## GaOSc4 [Cmcm, no. 63], (010)-oriented surface
r²SCAN results
vacuum work function: 2.65 eV

## BRe2Rh [Cmcm, no. 63], (041)-oriented surface
r²SCAN results
vacuum work function: 4.98 eV

## NiPSm [P63/mmc, no. 194], (10-14)-oriented surface, no spin
r²SCAN results
vacuum work function: 3.41 eV

## BMn2Re [Cmcm, no. 63], (021)-oriented surface
r²SCAN results
vacuum work function: 4.12 eV

## MoW5 [Cmmm, no. 65], (131)-oriented surface
r2SCAN+rVV10 results
vacuum work function: 4.88 eV

## LuMg2S3 [P-3m1], (10-13) surface
r²SCAN results
vacuum work function: 2.99 eV

## C5Y4 [Pbam, no. 55], (201)-oriented surface
r²SCAN results
vacuum work function: 2.43 eV

## GaPt [P63/mmc, no. 194], (20-21)-oriented surface
r²SCAN results
vacuum work function: 4.50 eV

## Al8GeSc3 [Pmmm, no. 47], (112)-oriented surface
r²SCAN results
vacuum work function: 4.11 eV

## ScBeSi [P63/mmc], (11-24) surface
r²SCAN results
vacuum work function: 4.06 eV

## FeGe2Mn [P21, no. 4], (10-1)-oriented surface
r²SCAN results
vacuum work function: 4.60 eV

## LaY5Te4 [R-3m], (10-14) surface
r2SCAN+rVV10 results
vacuum work function: 2.96 eV